Computed values

LiPt2Sn in P63/mmc, (10-10) surface, 7.8 Å film; SevenNet-0 (machine-learned potential); surface energy 1.03 J/m2
Zn3CdO4 in Pm-3m; PBEsol; volume 10.7 Å³/atom
Na2ThF6 in P-62m, (10-10) surface, 20.7 Å film; r2SCAN; mean distance to the nearest neighbour 2.258 Å; distance between the film's outermost nuclei 19.07 Å; shortest distance between two atoms 2.194 Å
Ga3PAsSb(11-20) surface in P3m1, 4.1 Å film; PET-MAD-S 1.6+D3(BJ) (machine-learned potential); surface energy 0.63 J/m2